First-principles data

When a two-dimensional (2D) nanosheet of V2F3Br3 is calculated with WC, the largest spin moment on one atom is 1.989 μB.

When TiRuO4(100) (space group #65) (6.5-Å-thick slab) is calculated with GGA-PBEsol (remark: doubtful), the largest spin moment on one atom is 0.115 μB.

When the (11-20) face of CuCrS2 (copper chromium disulfide) (space group #160) (3.5-Å-thick slab) is calculated with r²SCAN, the largest spin moment on one atom is 3.122 μB.

We ran GGA-PBEsol on Li2FeP2S6 (space group #149) and found that its largest spin moment on one atom is 3.295 μB.

We ran GGA-PBE on Nb4VS8 (space group #194) and found that its largest spin moment on one atom is 1.987 μB.

When GaSi11N16 (space group Pm) is calculated with GGA-PBEsol (remark: doubtful: the moment doesn't fit the electron count, so bands are partly filled on this k-mesh), the largest spin moment on one atom is 0.103 μB.

We ran DFT-LDA on a two-dimensional (2D) nanosheet of TiGaCl6 (space group #146) (number of layers: 2) and found that its largest spin moment on one atom is 0.604 μB.

When H12CrN4Cl2I (space group #12) is calculated with AM05, the largest spin moment on one atom is 2.464 μB.